With r²SCAN+rVV10, we obtain for CsY3ThNi3C9 (#31) (partner: Mg(0001)) a W_ad on Mg(0001) (r²SCAN+rVV10) of 0.44 J m⁻², a wetting ratio with the magnesium (0001) surface calculated using r2SCAN with the rVV10 van der Waals correction of 0.31 and an interfacial energy γ with the magnesium (0001) surface calculated using r2SCAN+rVV10 of 0.53 J m⁻².